Calculated properties

PbSn<sub>4</sub>Te<sub>5</sub> (space group I4/mmm) by GGA-PBEsol → calculated energy of the lowest unoccupied state relative to the highest occupied state 0.000 eV
chromium monotelluride, (10-10) thin film, about 10 Å thick, with Se for the outermost Te by LDA → electronic DOS in a window of about ±0.2 eV centered on the Fermi energy 0.635 states/eV per atom, spin polarisation of the electronic states near the Fermi level 31.33 %, highest spin moment of any atom 4.039 μ_B
D019 WIr<sub>3</sub>(0001) slab (space group P6<sub>3</sub>/mmc), 11.0 Å film by r²SCAN → surface formation energy 2.76 J m⁻²
WSeTe (space group P-6m2), tungsten-site niobium (next to 6 Te), under -0.5% of biaxial strain in the (0001) plane, 1 in 8 by r2SCAN+rVV10 (remark: doubtful: it includes the strain energy of another functional's geometry) → substitutional energy -1.00 eV
Al<sub>5</sub>Ga<sub>3</sub>B<sub>2</sub>As<sub>10</sub> (space group R3m) by GGA-PBEsol (remark: doubtful: it includes the strain energy of another functional's geometry) → enthalpy of formation -0.05 eV/atom
PtCu<sub>3</sub>(010) slab (space group C2/m), 5.4 Å film by GGA-PBEsol → surface formation energy 2.06 J m⁻²
Cu<sub>2</sub>CdSnTe<sub>2</sub>S<sub>2</sub> (space group Fmm2) by GGA-PBEsol → length of lattice vector a 8.269 Å, b-axis lattice constant 8.278 Å, unit cell dimension c 11.59 Å
GeBiSb<sub>3</sub>Se<sub>7</sub> (space group P3m1) by r2SCAN+rVV10 → length of lattice vector a 4.039 Å, unit cell dimension c 22.61 Å
Ag<sub>5</sub>PS<sub>4</sub>ICl (space group Pm) by GGA-PBE → calculated band-gap energy 1.23 eV
anatase titanium dioxide(110) slab (space group I4<sub>1</sub>/amd), 5.3 Å film by GGA-PBEsol → mean nearest-neighbour distance 1.815 Å, z<sub>max</sub> − z<sub>min</sub> of the slab's atomic positions 4.369 Å, minimum interatomic distance 1.788 Å
TiPtSi(010) slab (space group Pnma), 7.6 Å film by HSEsol → work function φ 4.71 eV
SrCaZr<sub>2</sub>Al<sub>8</sub> (space group R3m), zirconium-site titanium (next to 12 Al, 1 Ca and 3 Zr), 1 in 8 by r²SCAN → electronic DOS in a window of about ±0.4 eV centered on the Fermi energy 0.447 states/eV per atom
SrZrIn<sub>6</sub> (space group P4/mmm) by LDA → electronic DOS in a window of about ±0.4 eV centered on the Fermi energy 0.497 states/eV per atom
6H-zinc sulfide(10-10) slab, 11.1 Å film by HSE06@PBE → ionization energy 5.90 eV [expt.: ZnS (phase not stated): ionisation energy = 7.5 eV]
In<sub>3</sub>Al<sub>2</sub>GaN<sub>6</sub> (space group P31m) by GGA-PBEsol → average volume per atom 13.1 A^3/atom
AlTlS<sub>2</sub> (space group P6<sub>3</sub>/mmc), aluminum-site indium, 1 in 8 by B3LYP → calculated largest energy gap near the Fermi level 1.206 eV, calculated energy of the lowest unoccupied state relative to the highest occupied state 1.206 eV